First-principles data

At the r2SCAN meta-GGA level, Cd3HgSeTe3 in R3m shows an average electron effective mass of 0.05 mₑ.
At the MS0 level, monoclinic Na2MgZrS4 in P2/m shows an average electron effective mass of 0.61 mₑ.
At the TASK level, cubic Li2BiIO6 in Fm-3m shows an average electron effective mass of 0.30 mₑ.
At the r2SCAN meta-GGA level, RbK3Na2As2 in P3m1 shows an average electron effective mass of 0.14 mₑ.